Q: What does PBEsol+U give for CuInTe2 (Pmn21) (remark: doubtful: it includes the strain energy of another functional's geometry)?
A: The energy relative to the I-42d structure is 49.33 meV/atom.